barium nickel silicide (BaNiSi) (P4/nmm), (100) face, 4.0 Å thick layer
functional: PBEsol+DMFT
largest persistent d-electron local moment in the paramagnet: 0.020 μ_B
largest instantaneous d-electron local moment: 0.937 μ_B

calcium chromium nitride (Ca<sub>2</sub>CrN<sub>3</sub>) (P-1), (100) face, 9.4 Å thick layer
functional: DFT (PBEsol)
valence band maximum below the vacuum level: 2.67 eV

Ni<sub>6</sub>SiS<sub>2</sub> (I4mm)
functional: DFT (PBEsol)
C33: 284.4 GPa
C44: 71.53 GPa
VRH Poisson's ratio: 0.317
polycrystalline longitudinal sound velocity: 6.196 km/s
speed of sound (shear waves, polycrystal): 3.209 km/s
θ<sub>D</sub> from the mean sound velocity: 470.3 K

Zn<sub>4</sub>Cd<sub>4</sub>S<sub>5</sub>Te<sub>3</sub> (P3m1), neutral zinc on the tellurium site (next to 3 Cd and 1 Zn), 48-site supercell, all Δμ = 0 relative to the elemental phases
functional: hybrid DFT (HSE06)
formation enthalpy: 2.36 eV